Simulation summary

formula & theory & remark & std. dev. over samples of the +1/-1 transition energy level, most stable site for each charge [eV] \\
\hline
H at an interstitial site in amorphous In-Si oxide (In:Si = 14:1 at. ratio) & r2SCAN & a learned potential made the glass; not checked against measurements; the RPA puts such levels lower in energy; some of its traps are shallow in r2SCAN, and may ionise in a larger cell & 0.15 \\